Calculated properties

HSE06 hybrid DFT predicts that Rb₃MgScHfO₆ in P6̄c2 has a theoretical band gap of 5.4 eV.
r2SCAN meta-GGA predicts that Al₄GeO₈ in P2₁/c has a compression modulus of 252 GPa.